Ni segregated to the coincidence interface between Cu(111) and N-terminated wurtzite AlN(000-1), one solute atom per 0.72 nm², matched at 13:9 surface cells, rotated by 13.9°, AlN strained by -2.2% and -2.2% by r2SCAN (remark: not checked against measurements; an idealized interface, with no sites tried inside the AlN; the cell's two interfaces act on each other across the thin layer) -> segregation energy from a substitutional site in bulk Cu (negative if bound) (most stable site) -0.06 eV
a-InGaZnO (In:Ga:Zn = 1:1:4), O atom (bonded to 1 In and 3 Zn; 3.42 Å from the defect) at interstitial H (charge -1; as a hydroxyl; nearest metals Zn at 2.5 Å, Zn at 2.5 Å, In at 2.7 Å, Zn at 2.7 Å and Zn at 2.8 Å) by r2SCAN (remark: such values missed their lab check; a learned potential made the glass; metals trap two of the electrons, and in HSE06 such forms are almost never as stable as charge +1; includes a lasting rearrangement of the glass) -> quadrupole coupling C_Q of ¹⁷O -1.56 MHz, field-gradient asymmetry η 0.68
heavily doped InSb (F-43m) with 3.12% substitution of Sb by Sn ([Sn] = 4.5×10²⁰ cm⁻³), periodic array of neutral dopants, at the undoped r2SCAN+rVV10 lattice, no spin-orbit coupling by LAK on r2SCAN geometries (remark: not checked against measurements) -> number of free holes per dopant 1
α-quartz silicon dioxide, C replacing O neighboring an interstitial K atom, charge +1, spin 1, about C1 symmetry, nucleus: Si with 3 O at 1.61 to 1.63 Å and 1 C at 1.82 Å, 1.82 Å from the atom with the most spin by HSE06 (remark: the isotropic part lacks core polarization) -> isotropic ²⁹Si hyperfine coupling a 33.0 MHz, axial ²⁹Si hyperfine coupling b (A∥ = a + 2b) 1.65 MHz
borophosphosilicate glass with three B and two P to 14 Si (modelled as Si28B6P4O75), reaction P-O + CH3OH → P-OCH3 + H-O of one molecule with one P-O bond, at one 1.59 Å bond picked as typical, with the attacked P bonded to 4 O, and the leaving O to 1 P and 1 Si at an angle of 129° to the bond by PBE0-D3(BJ) on r2SCAN+rVV10 geometries (remark: the glass is a bond-switching model; the highest of 3 saddles; the H passes by way of another atom; a higher saddle may lie on the way) -> calculated gap of the cell at Γ (at the transition state) 7.43 eV
(-111)-oriented monoclinic HfO2 after surface hydroxylation (2.3 × 10¹⁴ terminal and 2.3 × 10¹⁴ bridging OH groups/cm²), C atom (in C2H6HfN; bonded to 3 H and N; one of 2 alike) of the adsorbed product of the step O-H* + (O)2Hf(NMe2)2* → (O)3Hf(NMe2)* + HNMe2 (earlier: Hf(NMe2)4 binds at O-H and loses NMe2 as HNMe2, then the grafted group loses NMe2 as HNMe2 to another O-H), coverage 0.76 per nm² by r2SCAN ΔSCF on r2SCAN+rVV10 geometries (remark: not checked against measurements; the product may have lower forms) -> core-level C 1s binding-energy shift (relative to C bonded to 3 H and N in gaseous Hf(NMe2)4, a mean over 8 such atoms) -0.46 eV, initial-state part of the C 1s shift (relative to C bonded to 3 H and N in gaseous Hf(NMe2)4, a mean over 8 such atoms) 0.16 eV, final-state (screening) part of the C 1s shift (relative to C bonded to 3 H and N in gaseous Hf(NMe2)4, a mean over 8 such atoms) -0.62 eV
β-Si3N4 (0001) facet functionalized with NH2 at 6.0/nm² and NH at 6.0/nm², W atom (in a molecule with no bond to the surface; bonded to 4 N) of intact adsorbed W(NtBu)2(NMe2)2, coverage 0.67 per nm² by r2SCAN+rVV10 -> shortest bond length W-N 1.77 Å, longest bond length W-N 1.96 Å, height above the adsorbate-free surface's top heavy atom 4.2 Å
Ge DB (Si3≡Ge•) near the relaxed-Si0.75Ge0.25(001)/SiO2 interface, 0.5 Å into the Si0.75Ge0.25 from interface 2, total charge 0, reaction: Ge• + HF → Ge-F + H by RPBE (remark: one path at one site in one model; not checked against measurements) -> reaction energy from separated reactants to separated products 1.45 eV
amorphous ternary oxide containing indium and gallium in a mole ratio of 1 to 2, H atom (neighbours Ga at 1.51 Å (which has 3 O); nearest O at 2.56 and 2.58 Å) at an O vacancy holding one H (charge -1; as H on metal; the missing O was bonded to 1 In and 2 Ga; nearest metals Ga at 1.7 Å, Ga at 1.9 Å, In at 2.2 Å, In at 3.2 Å and Ga at 3.5 Å) by HSE06 on r2SCAN geometries (remark: such values missed their lab check, which had only other elements; a learned potential made the glass; the structure isn't a minimum in HSE06; metals trap two of the electrons, and in HSE06 such forms are almost never as stable as charge +1) -> quadrupole coupling C_Q of ²H 0.088 MHz, field-gradient asymmetry η 0.04
the reaction CH2NH* → CH2N* + H* on Co/Si-terminated CoSi2(110) by harmonic transition-state theory on rev-vdW-DF2 (remark: this method missed its lab check on barriers) -> log10 of the forward rate constant in s⁻¹ (200 °C) 0.8, log10 of the forward rate constant in s⁻¹ (300 °C) 2.9, log10 of the forward rate constant in s⁻¹ (400 °C) 4.4, log10 of the backward rate constant in s⁻¹ (300 °C, per site at unit coverages) 4.8, log10 of the reaction probability per collision from the gas (300 °C) 0.0
Ti2N [P42/mnm], Fe migration by the vacancy mechanism, on Ti's site, paired with a vacancy of Ti, rich limits set by the pure elements or spontaneous vacancies, ignoring other compounds by r2SCAN (remark: this method missed its lab check; diffusion in real samples may be far faster) -> activation energy of diffusion with equilibrium vacancies (Ti-rich) 5.86 eV, activation energy of diffusion with equilibrium vacancies (N-rich) 3.66 eV
monoclinic ZrO2 [P21/c], Hf on Zr's site next to Mg on Zr's site, charge 0, atom: Hf with 7 O at 2.05 to 2.26 Å, part of the defect by HSE06 ΔSCF on r2SCAN geometries (remark: such values missed their lab check, which had only other elements; the frozen core may make Hf's shifts 10 to 20% too large) -> core-level Hf 4f binding-energy shift (relative to Hf on Zr's site at charge 0) -0.15 eV
cubic TiN (titanium mononitride) [#225], Bi replacing Ti by RPBE on r2SCAN geometries (remark: not checked against measurements) -> solution energy (against bulk Bi and bulk Ti) 9.08 eV
amorphous Ta2O5, reaction Ta-O + CH3OH → Ta-OCH3 + H-O of one molecule with one Ta-O bond, at one 2.03 Å bond picked as typical, with the attacked Ta bonded to 6 O, and the leaving O to 3 Ta at angles of 130° and 135° to the bond by PBE0-D3(BJ) on r2SCAN+rVV10 geometries (remark: a learned potential made the glass; the attacked bond doesn't fully break) -> calculated gap of the cell at Γ (at the transition state) 5.48 eV, calculated gap of the cell at Γ (in the product) 5.49 eV
ferroelectric LiNbO3 [R3c], Sc on Li's site by HSE06 (remark: a further charge may be stable) -> highest stable charge 2 e, lowest stable charge 0.00 e
N dangling bond (back-bonded to two Si) near the SiO2/Si3N4 interface, 4.9 Å into the amorphous Si3N4 from interface 1, total charge +1, reaction: N-H → bare N + H on a nearby anion by r2SCAN (remark: one path at one site in one model; the products have a lower arrangement; not checked against measurements) -> reverse barrier 0.58 eV
amorphous ternary oxide containing indium and gallium in a mole ratio of 1 to 1, In atom (bonded to 6 O; 3.98 Å from the defect) at an O vacancy holding two H (charge +2; as one H on metal and a hydroxyl; the missing O was bonded to 3 Ga; nearest metals Ga at 1.9 Å, Ga at 2.0 Å, Ga at 2.4 Å, In at 3.3 Å and Ga at 3.3 Å) by LAK on r2SCAN geometries (remark: such values missed their lab check, which had only other elements; a learned potential made the glass) -> quadrupole coupling C_Q of ¹¹⁵In 115 MHz
transition state in the aqueous cleavage of the Sc-O bond of Sc(OH)2(H2O)-OSi(OH)3 (a cluster model of a silicate of Sc) by OH⁻, 3 further explicit waters, etchant at 1 mol/L, hydrolysis; at this point: Sc-O breaks by ωB97M-V/SMD//B3LYP-D4 -> Sc-O Wiberg bond order (bond to the leaving group) 0.08, intrinsic atomic orbital charge on the central Sc 1.38 e, intrinsic atomic orbital charge on the leaving O -1.06 e
the reaction H2* → 2 H* on Si-terminated PtSi(011) (axes b < a < c) precovered with 15.8 Si per nm², 1.58 nm² cell by RPBE//rev-vdW-DF2 (remark: the surface itself rearranges; the layer rearranges into a lower form than its reference; an adsorbed state may be short-lived; the search may have missed a lower arrangement of the layer) -> reverse activation barrier from the separately adsorbed products 1.74 eV
Si (elemental silicon), substitutional S neighboring substitutional Sb, charge 0, spin 1/2, about C3v symmetry, nucleus: Sb with 3 Si at 2.54 Å, part of the defect, 3.87 Å from the atom with the most spin by DD-PBE0 on HSE06 geometries (remark: the cell is far too small for this state; rough, as it's sensitive to the k-mesh; the isotropic part lacks core polarization) -> isotropic ¹²¹Sb hyperfine coupling a 287 MHz, axial ¹²¹Sb hyperfine coupling b (A∥ = a + 2b) 1.06 MHz
A-type lanthanum(III) oxide, missing O atom neighboring an interstitial H atom, charge +1, at a 6-fold site of O, D3d symmetry, local vibrational mode: the highest of 2 by r2SCAN (remark: the H fills the vacancy) -> share of the mode's kinetic energy (on the defect's H) 0.95, angle of the motion from the c axis (for the defect's H) 1 degrees
h-boron nitride [#194], N on the B site neighboring a missing B atom, at the measured lattice, charge -2, spin 1/2, about C1 symmetry, nucleus: N with 3 B at 1.43 to 1.46 Å, 2.85 Å from the atom with the most spin by r2SCAN on HSE06 geometries (remark: in a test radical the isotropic part was over 25% off the all-electron value) -> isotropic ¹⁴N hyperfine coupling a 1.78 MHz, axial ¹⁴N hyperfine coupling b (A∥ = a + 2b) 1.64 MHz
gas-phase protolysis of the antimony complex Sb(N(CH3)2)3 by HCl to give Sb(N(CH3)2)2Cl + HN(CH3)2 by collision theory for hard spheres 5 Å across (remark: not checked against measurements; no saddle was found, and the real rate may be far lower) -> log10 of an upper bound on the rate constant in cm³ molecule⁻¹ s⁻¹ (100 °C, high-pressure limit) -9.4, log10 of an upper bound on the rate constant in cm³ molecule⁻¹ s⁻¹ (200 °C, high-pressure limit) -9.4, log10 of an upper bound on the rate constant in cm³ molecule⁻¹ s⁻¹ (300 °C, high-pressure limit) -9.3, log10 of an upper bound on the rate constant in cm³ molecule⁻¹ s⁻¹ (400 °C, high-pressure limit) -9.3
interstitial O at the (11-22) twin boundary in WC-type TaN, one solute atom per 0.84 nm² by RPBE (remark: not checked against measurements) -> segregation energy from an interstitial site in bulk TaN (negative if bound) (most stable site) -3.63 eV
CH3C(C)O adsorbed on the Si-terminated (011) surface of MnP-type RhSi (axes b < a < c) with 15.2 Si per nm² adsorbed beforehand, 1.58 nm² cell by rev-vdW-DF2 (remark: the surface itself rearranges) -> net Bader charge on the adsorbate -2.14 e, work function change on adsorption -0.18 eV, highest harmonic wavenumber of the adsorbate 3031 cm-1
4H-SiC(0001) with one Si–OH bond at every outermost Si atom, band of the Si-O stretch of OH bonded to Si (mixed with the motion of the slab's own bonds; bend of OH bonded to Si; 7 modes per cell) at the reacting site after the step O-H* + MoO2Cl2 → O-MoO2Cl* + HCl, 1.0 nm² cell by r2SCAN+rVV10 (remark: an idealized termination; the product may have lower forms) -> mean length of the stretching bonds 1.649 Å, Cartesian force constant between the bond's two atoms (along the bond) 24.2 eV/Å², share of the named motion in the band 72 %
an extra Rh atom in amorphous Si2N2O, charge -1, Fermi level at mid-gap, mean over cells' lowest sites by r2SCAN+rVV10 on r2SCAN geometries (remark: not checked against measurements; a learned potential made the glass) -> solution energy (against bulk Rh) 1.67 eV, solution energy (against a free Rh atom) -4.12 eV
cubic Cu (copper) [#225], Ta-S complex formed by replacing two Cu atoms with one Ta and one S, 108-site supercell by PBEsol on rescaled r2SCAN geometries (remark: not checked against measurements; the interaction reaches far, so further shells and periodic images may matter; only an order of magnitude, with no vibrational entropy) -> log10 of the equilibrium pairing constant (the pairs' concentration over the product of the lone atoms', all per host atom, in dilute solution at 100 °C) 4.9, log10 of the equilibrium pairing constant (the pairs' concentration over the product of the lone atoms', all per host atom, in dilute solution at 400 °C) 3.3
InSb (F-43m) with Si on 6.25% of the In sites (9.0×10²⁰ cm⁻³), periodic array of neutral dopants, at the undoped r2SCAN+rVV10 lattice, no spin-orbit coupling by r2SCAN (remark: not checked against measurements; the sampled k-points may miss some valleys) -> Fermi level above the conduction band edge (undoped host with as many electrons in jellium) 1.076 eV
non-crystalline MgSiO3, reaction Mg-O + HCl → Mg-Cl + H-O of one molecule with one Mg-O bond, at one 2.35 Å bond picked as typical, with the attacked Mg bonded to 6 O, and the leaving O to 1 Si and 3 Mg at angles of 79°, 113° and 126° to the bond, in the product by r2SCAN+rVV10 (remark: a learned potential made the glass; other bonds change too; the molecule splits at another bond first) -> distance from the attacked Mg to the leaving O 3.24 Å, distance from the attacked Mg to the molecule's Cl 2.53 Å, distance from the molecule's Cl to the transferred H 2.67 Å, distance from the leaving O to the transferred H 0.97 Å
gas-phase dissociative ionization e⁻ + SiCpMe3 → SiMe3 + Cp⁺ + 2 e⁻ by CCSD(T)//ωB97X-D3(BJ) (remark: not checked against measurements) -> thermochemical threshold energy at 0 K 11.69 eV
amorphous Ga-Zn oxide (Ga:Zn = 1:2), O atom (of those within 4 Å) whose 1s level changes most at an O vacancy holding two H (charge 0) by LAK on r2SCAN geometries (remark: such values missed their lab check; a learned potential made the glass; some sites include a lasting rearrangement of the glass) -> size of the quadrupole coupling C_Q of ¹⁷O (mean over 7 sites) 3.08 MHz, size of the quadrupole coupling C_Q of ¹⁷O (lowest of 7 sites) 1.86 MHz, size of the quadrupole coupling C_Q of ¹⁷O (highest of 7 sites) 4.38 MHz, scatter (1σ) of the size of the quadrupole coupling C_Q of ¹⁷O (over 7 sites) 0.91 MHz